{"formula": "atomic nitrogen on Ir(111) at a preadsorbed hfac coverage of 1.9 nm⁻²", "case": "1.61 nm² cell, hfac: hexafluoroacetylacetonate", "xc": "rev-vdW-DF2", "smallest bond length between N of the adsorbate and Ir of the surface [angstrom]": 1.95}